compound	symmetry	system	functional	remark	calculated band gap [eV]	observed
ferberite (iron(II) tungstate)	#13	-	HSE06, corrected for spin-orbit coupling	-	2.37	-
orthorhombic CsPbBr3	Pnma	on the r2SCAN+rVV10 structure	DD-RSH-CAM with spin-orbit coupling	-	2.32	-
fluorite cerium dioxide	-	-	rVV10	-	1.78	band gap = 3.2 eV (cubic)
RbSb	#19	-	optB88-vdW	-	0.58	band gap = 0.88 eV
vysotskite (PdS)	P42/m	-	RPBE	-	0.00	band gap = 1.6 eV
Pr3Ga3Ge2O10S3	#190	-	BEEF-vdW	4f levels left out	3.08	-
La4FeSb2Se10	#57	-	PBE0	-	2.49	-
sodium peroxide	#189	-	vdW-DF2	-	1.54	-